Crystal  Space group  System  Method  Result
SrScP  P4/nmm, No. 129  -  r²SCAN+rVV10  volume 28.4 Å³/atom
beta-Ga2O3  C2/m  Ca on Ga's site next to Hf on Ga's site  PBE0  transition level above valence band (+1/0) 0.88 eV
Cu3GaAl2Se6  C2, No. 5  substitutional magnesium on the gallium site, Δμ at the growth limit of lowest defect ΔH_f  r²SCAN with HSE06 band edges  formation energy with Fermi level at valence band top (charge 0) 0.88 eV; formation energy with Fermi level at valence band top (charge -1) 0.96 eV
YMo2SbO9  C2/c, No. 15  antimony antisite on the yttrium site, Wyck. 4e, frac. coords [0, 0.67, 0.25]  HSE06 hybrid DFT  transition level above valence band (0/-1) 3.76 eV; transition level below conduction band (0/-1) 0.46 eV
Ce3BeCrS7(10-10) surface  P6_3, No. 173  a half layer of Cr termination above S, S and CeS and, on the other side, a half layer of Cr termination above S, S and S  r2SCAN meta-GGA  mean surface energy 0.98 J/m²; mean tensile surface stress averaged over directions 0.3 N/m
2H-WS2  P63/mmc  interstitial N, in the growth that favours it most  r²SCAN+rVV10 with HSE06 band edges  formation energy with Fermi level in mid gap 3.42 eV
Ba2GaSn3(100) surface  Cm, No. 8  Ba termination above Ga and, on the other side, Ba termination above Sn  r2SCAN meta-GGA  mean surface energy 0.74 J/m²; mean tensile surface stress averaged over directions 0.2 N/m
ZnO  -  fluorine hopping between interstitial positions, q=-1  HSE06 hybrid DFT  migration barrier (within the (0 0 1) plane) 0.77 eV